Ni1 Pt6 W1 in P4/mmm, tetragonal, neutral B at an interstitial site (B<sub>i</sub>), 32-atom cell, from the pure elements
functional: MACE-MPA-0 (machine-learned potential)
E<sub>form</sub>: -0.15 eV

Cu2 S3 Si1 (110) surface in Cmc2<sub>1</sub>, orthorhombic, 5.4 Å film
functional: DFT (PBEsol)
ionisation energy: 5.37 eV

TiCu6GeSe8 in I-4m2
functional: r2SCAN meta-GGA
unit-cell parameter a: 7.829 Å
unit-cell edge length c: 11.10 Å

Ca2 Cs1 I1 O6 in R3, rhombohedral
functional: r2SCAN meta-GGA
formation energy: -1.92 eV/atom